Calculated properties

AM05 run on SrB6 (Pm-3m), -2.25% uniaxial strain along [110] finished: lowest Γ-point phonon frequency excluding acoustic modes (imaginary reported as negative) = 141.7 cm⁻¹